Calculated properties

Crystal & Space group & Case & Method & Remark & Calculated bandgap [eV] & measured \\
\hline
La5PbSiO12 & C2 & - & HSE06 hybrid DFT & - & 0.00 & - \\
N$_6$ScY$_5$ & C2/m & - & r2SCAN meta-GGA & - & 0.55 & - \\
CaCoF$_4$(001) slab & I4$_1$/a & 5.5 Å film & HSE06 hybrid DFT & - & 5.30 & - \\
Al$_2$GaN$_6$Sc$_3$ & Cm & - & HSE06 hybrid DFT & - & 3.98 & - \\
PdSn$_4$ & P4/nbm & - & HSE06 hybrid DFT & - & 0.00 & - \\
CaS$_3$Sn$_2$(110) slab & I4/mmm & 11.4 Å film & HSE06 hybrid DFT & - & 2.02 & - \\
MgO & Cm & - & DFT-LDA & - & 3.44 & MgO (rocksalt, Fm-3m): band gap = 7.5 eV (direct) \\
CdHg$_4$Se$_2$Te$_3$(100) slab & I$\bar{4}$m2 & 9.0 Å film & r2SCAN meta-GGA & - & 0.86 & - \\
PtSe$_6$Sn$_2$ & P$\bar{3}$1m & - & HSE06 hybrid DFT & - & 1.51 & - \\
Hf3TiAu4 & Fmm2 & - & HSE06 hybrid DFT & - & 0.00 & - \\
NaCl-type barium polonide(110) slab & - & 10.0 Å film & SCAN+rVV10 & - & 1.71 & - \\
Al$_6$AuSr & P4/mmm & - & HSE06 hybrid DFT & - & 0.00 & - \\
PtSe$_4$Sn & C2/m & two-dimensional (2D) nanosheet, 2 layers & rev-vdW-DF2 & - & 0.51 & - \\
Co$_2$Hf$_2$InIr$_2$Zn & P$\bar{4}$m2 & - & TASK & - & 0.00 & - \\
CoRuSc$_2$(110) slab & P4/mmm & 11.1 Å film & r2SCAN meta-GGA & - & 0.00 & - \\
Ba2O & P4/nmm & (100) surface, 5.1 Å film & AM05 & - & 0.00 & - \\
K2Li2HfSe4 & C2/m & (010) surface, 8.0 Å film & HSE06 hybrid DFT & - & 2.53 & - \\
SrGaSb & Pnma & (010) surface, 9.7 Å film & r2SCAN meta-GGA & doubtful: the gap is so narrow that the bands may be crossed or inverted & 0.09 & - \\
SrMg2Zn2 & I4/mmm & (100) surface, 11.0 Å film & r2SCAN+rVV10 & - & 0.00 & - \\
NiAgZn4 & - & (100) film, about 13 Å thick ({001} on the underlying tetragonal axes), with Cd for the outermost Zn & r2SCAN meta-GGA & - & 0.00 & - \\
Pd$_3$S$_2$(10$\bar{1}$1) slab & R32 & 4.4 Å film & DFT (PBEsol) & - & 0.00 & - \\
TaPt2 & - & (001) film, about 8 Å thick ({11-20} on the underlying hexagonal axes), with Al for the outermost Ta & DFT (PBEsol) & - & 0.00 & - \\
IrYb & - & slab cut parallel to the (110) plane, about 12 Å thick, with Pd for the outermost Ir & DFT (PBEsol) & 4f levels left out & 0.00 & - \\
NTaV$_2$(010) slab & C2/m & 6.5 Å film & PBEsol+DMFT & - & 0.00 & - \\
NbPd(110) slab & P4/mmm & 11.8 Å film & DFT (PBEsol) & - & 0.00 & - \\
Ca$_3$Ga$_2$Pt$_4$(010) slab & C2/m & 4.2 Å film & HSE06 hybrid DFT & - & 0.00 & - \\
ruthenium monoboride (RuB) & - & slab cut parallel to the (10$\bar{1}$0) plane, about 12 Å thick, with Ga for the outermost B & HSE06 hybrid DFT & - & 0.00 & - \\
Cu$_3$Pd & - & slab cut parallel to the (100) plane, about 7 Å thick & SG4 & - & 0.00 & - \\
Al$_{10}$NbRu$_2$TaTi$_2$ & I4/mmm & - & TPSS & - & 0.00 & - \\
Rh4Pt5Zn & P4/mmm & - & BEEF-vdW & - & 0.00 & - \\
AlAs$_8$Ga$_3$In$_6$P$_2$ & C2 & - & HSE06 hybrid DFT & - & 0.91 & - \\
NbCoGe & Pnma & (010) surface, 7.4 Å film & HSE06 hybrid DFT & - & 0.00 & - \\